Calculated properties

bare copper(111), reaction RuO4 → RuO3* + O* at a full inhibitor layer of benzenethiol (bound by PhSH → C6H5S* + ½ H2; 5.4 per nm²), less one molecule per cell,, 1.48 nm² cell by optB88-vdW//r2SCAN+rVV10 (remark: not checked against measurements; from a constrained structure, not a true saddle; the inhibitors move aside, over an unknown barrier; the top may be a constrained point on the way into the layer) => apparent activation energy relative to the separated reactants 0.17 eV, increase in TS energy caused by the inhibitor, relative to the uninhibited surface, each at its best site 2.06 eV
amorphous SiO2 with 4.1 OH per 100 Å² of surface, reaction O-H* + WCl5 → O-WCl4* + HCl at a full inhibitor layer of (dimethylamino)trimethylsilane (bound by SiMe3(NMe2) + H* → SiC3H9* + C2H7N; 2.8 per nm²), 1.45 nm² cell by optB88-vdW//r2SCAN+rVV10 (remark: not checked against measurements; one patch of a glass that a learned potential made; the slab has a lower form) => apparent activation energy relative to the separated reactants 1.54 eV, E_a from the adsorbed state 2.27 eV, increase in TS energy caused by the inhibitor, relative to the uninhibited surface, each at its best site 2.08 eV, reaction energy before product desorption, relative to the separated reactants 0.98 eV, ΔE_r for non-interacting reactants going to non-interacting products 0.29 eV
bare ruthenium(0001), reaction Ru(dmbd)(CO)3 → C9H9O3Ru* + H* (by C-H scission; Ru(dmbd)(CO)3 = tricarbonyl(2,3-dimethylbutadiene)ruthenium) at a full inhibitor layer of acetic acid (bound by AcOH → C2H3O2* + ½ H2; 7.6 per nm²), less one molecule per cell,, 1.57 nm² cell by r2SCAN+rVV10 (remark: not checked against measurements) => apparent activation energy relative to the separated reactants 1.53 eV, E_a from the adsorbed state 2.06 eV, increase in TS energy caused by the inhibitor, relative to the uninhibited surface, each at its best site 5.38 eV
amorphous HfO2 with 6.7 OH per 100 Å² of surface, reaction Ru(tmm)(CO)3 → Ru(tmm)(CO)2* + CO (Ru(tmm)(CO)3 = tricarbonyl(trimethylenemethane)ruthenium) at a full inhibitor layer of trimethoxy(propyl)silane (bound by Si(nPr)(OMe)3 + H* → SiC5H13O2* + CH4O; 2.5 per nm²), less one molecule per cell,, 1.19 nm² cell by HSE06-D3(BJ)//r2SCAN+rVV10 (remark: not checked against measurements; one patch of a glass that a learned potential made) => apparent activation energy relative to the separated reactants 1.28 eV, E_a from the adsorbed state 2.04 eV, increase in TS energy caused by the inhibitor, relative to the uninhibited surface, each at its best site 0.57 eV, reaction energy before product desorption, relative to the separated reactants 1.01 eV, ΔE_r for non-interacting reactants going to non-interacting products 1.14 eV
amorphous SiOC (9 at.% C, no H, modeled as Si42C10O64), reaction Si-O + H2O → Si-OH + H-O of one molecule with one Si-O bond, lowest found in a search over such bonds by r2SCAN on r2SCAN+rVV10 geometries (remark: barely checked against measurements; the glass is a bond-switching model; probably about 0.2 eV too low, to judge by coupled cluster on molecules) => ΔE‡ (relative to the separated gas molecule and glass) -0.01 eV
disordered RuO2 on Ru(0001) with an OH density of 3.8 nm⁻² (ruthenium native-oxide model), reaction Hf(NMe2)4 → C8H23HfN4* + H* (by C-H scission; Hf(NMe2)4 = tetrakis(dimethylamido)hafnium) at a full inhibitor layer of aniline (bound by aniline + OH* → C6H6N* + H2O; 3.8 per nm²), less one molecule per cell,, 1.57 nm² cell by optB88-vdW//r2SCAN+rVV10 (remark: not checked against measurements; its electronic state is in doubt; one patch of a glass that a learned potential made) => apparent activation energy relative to the separated reactants -0.53 eV, E_a from the adsorbed state 0.75 eV, increase in TS energy caused by the inhibitor, relative to the uninhibited surface, each at its best site 1.39 eV, reaction energy before product desorption, relative to the separated reactants -1.55 eV
amorphous Al2O3 with 7.2 OH per nm², reaction [C2H3O2]* + Ru(EtCp)2 → EtCp* + [C2H3O2]Ru(EtCp)* (Ru(EtCp)2 = bis(ethylcyclopentadienyl)ruthenium) at a full inhibitor layer of acetic acid (bound by AcOH + OH* → C2H3O2* + H2O; 5.4 per nm²), less one molecule per cell,, 1.11 nm² cell by optB88-vdW//r2SCAN+rVV10 (remark: not checked against measurements; from a constrained structure, not a true saddle; one patch of a glass that a learned potential made; the reference layer relaxed to a lower form; the slab has a lower form) => apparent activation energy relative to the separated reactants 3.09 eV, E_a from the adsorbed state 4.25 eV
TiN (100), bare, reaction WF6 → WF5* + F* at a full inhibitor layer of bis(dimethylamino)dimethylsilane (bound by SiMe2(NMe2)2 → SiC4H12N* + C2H6N*; 1.1 per nm²), less one molecule per cell,, 1.78 nm² cell by optB88-vdW//r2SCAN+rVV10 (remark: not checked against measurements; its electronic state is in doubt) => apparent activation energy relative to the separated reactants -2.98 eV, E_a from the adsorbed state 0.56 eV, increase in TS energy caused by the inhibitor, relative to the uninhibited surface, each at its best site -0.33 eV, reaction energy before product desorption, relative to the separated reactants -4.49 eV
Cu2O(100) with 5.6 bridging OH/nm² (model of native copper oxide), reaction RuO4 → RuO3* + O*, 1.43 nm² cell by r2SCAN+rVV10 (remark: this method missed its lab check on barriers; a lower path may exist; a spin crossing wasn't calculated; a structure isn't fully relaxed; its electronic state is in doubt) => apparent activation energy relative to the separated reactants -1.21 eV
bare Mo(110), reaction [C5H4N]* + Ru(tmm)(CO)3 → [C5H4N]Ru(tmm)(CO)2* + CO (Ru(tmm)(CO)3 = tricarbonyl(trimethylenemethane)ruthenium) at a full inhibitor layer of pyridine (bound by pyridine → C5H4N* + ½ H2; 4.6 per nm²), 1.54 nm² cell by r2SCAN+rVV10 (remark: not checked against measurements; from a constrained structure, not a true saddle) => apparent activation energy relative to the separated reactants 4.13 eV, E_a from the adsorbed state 4.63 eV
clean C54-TiSi2(001), reaction Ru(cymene)(chd) → C16H21Ru* + H* (by C-H scission; Ru(cymene)(chd) = (1,3-cyclohexadiene)(p-cymene)ruthenium), 1.57 nm² cell by RPBE//r2SCAN+rVV10 (remark: r2SCAN+rVV10 missed its lab check on barriers; a higher saddle may lie on the way; the slab has a lower form) => apparent activation energy relative to the separated reactants 0.06 eV
GeS2 in the amorphous state, reaction Ge-S + H2O → Ge-OH + H-S of one molecule with one Ge-S bond, at one 2.22 Å bond picked as typical, with the attacked Ge bonded to 4 S, and the leaving S to 2 Ge at an angle of 100° to the bond by PBE0-D3(BJ) on r2SCAN+rVV10 geometries (remark: barely checked against measurements; a learned potential made the glass; probably about 0.2 eV too low, to judge by coupled cluster on molecules; a higher saddle may lie on the way) => ΔE‡ (relative to the separated gas molecule and glass) 0.80 eV, activation energy relative to the molecule's lowest-energy state next to the bond 1.08 eV